Calculated properties

According to DFT (LDA), Rb3RhH6 [Fm-3m] (at 3 GPa) has a calculated Eg (direct) of 3.058 eV. At the optPBE-vdW level, Sr4CaZn [P4/mmm] (-2.4% biaxial strain in the (001) plane) shows a mean atomic volume of 42.2 Å3/atom. At the DFT (PBEsol) level, Hf2ZrVMn2Si4 [Cm] (+0.8% uniaxial strain along [010]) (remark: doubtful: the average over energy may be far from the value at the Fermi level itself, and can even change the other way) shows a DOS within ~0.2 eV of EF of 0.731 states/eV per atom. According to DFT (r2SCAN), Mn2Pd3Ni3 [Pmmm] (remark: without LO-TO splitting) has a highest optical phonon frequency at Γ of 255 cm^-1. At the rev-vdW-DF2 level, cadmium(II) selenide (CdSe) [R-3m] shows a calculated band-gap energy of 0.28 eV. In experiments on CdSe (P63mc), the band gap is 1.8 eV (295 K). According to WC, Pt2Al3 [P-3m1] (+2.4% uniaxial strain along [0001]) has a DOS within ~0.2 eV of EF of 0.171 states/eV per atom. At the DFT (r2SCAN) level, Cs4TlBi3 [Pmm2] shows a lattice constant a of 4.854 Å, a b-axis lattice constant of 6.071 Å, a c-axis lattice parameter of 14.15 Å, a mass density of 5.428 g/cc and an average nearest-neighbor distance of 3.541 Å. According to r2SCAN+D3(BJ), C18H14O2Se2 [P-1] (+0.75% biaxial strain in the (010) plane) (remark: doubtful) has a directionally averaged hole effective mass (harmonic mean) of 1.555 m₀. According to DFT (r2SCAN), MnRu2Ga [R-3m] (+1.5% biaxial strain in the (10-10) plane) has a magnetic moment per atom of 0.00 μB/atom. At the AM05 level, InGa5AsSb5 [P3m1] (+2.4% uniaxial strain along [0001]) shows a total energy per atom referenced to zero strain of 4.566 meV per atom and a σ (uniaxial, tension positive) of 2.200 GPa. According to AM05, Cu3Ga [Pm-3m] has a mean atomic volume of 12.0 Å3/atom. At the SevenNet-l3i5+D3(BJ) (machine-learned potential) level, Cu2ZnGeS2Te2 [C2] shows a K0 of 65 GPa.